Simulation summary

- Sn$_4$Si$_4$C$_5$Ge$_3$ [Pm], B substitutional on C (BC) (next to 2 Si and 2 Sn), on 1 of 10 sublattice sites: DFT-PBEsol substitutional energy -1.05 eV